Calculated properties

Formula & Space group & Method & Result \\
\hline
TaIrSn & F-43m, cubic & DFT (r2SCAN) & net spin moment 0.0 μ_B/atom \\
CsPd3Pb5 & P6/mmm, hexagonal & r²SCAN+rVV10 & density 9.80 g/cm³; ΔE vs. competing phases 57 meV per atom; cohesive energy (E_coh) 3.54 eV atom⁻¹; density of states at the Fermi level 0.74 per eV per atom \\